First-principles data

We ran r²SCAN+rVV10 on a full inhibitor layer of phenylphosphonic acid (bound by PhPO3H2 → PC6H6O3* + ½ H2) on clean ruthenium (0001) surface (1.57 nm² cell, 1.9 molecules per nm²) and found that its mean surface-adsorbate O-Ru bond length is 2.13 Å, its mean surface-adsorbate C-Ru bond length is 2.23 Å, its mean Bader (QTAIM) charge of a molecule's largest adsorbed fragment is -1.18 e and its μ_cell(inhibited) − μ_cell(uninhibited), positive for the positive end outward is 1.23 e Å.

We ran r²SCAN+rVV10 on an inhibitor layer of acetylacetone (enol) (bound by Hacac + OH* → C5H7O2* + H2O) on amorphous RuO2 film on Ru(0001) bearing 3.8 OH/nm² (model of the native oxide on Ru) (1.57 nm² cell, 0.6 molecules per nm²) (remark: one patch of a glass that a learned potential made; sensitive to the site) and found that its mean surface-adsorbate O-Ru bond length is 2.12 Å, its mean Bader (QTAIM) charge of a molecule's largest adsorbed fragment is -0.45 e and its μ_cell(inhibited) − μ_cell(uninhibited), positive for the positive end outward is 0.72 e Å.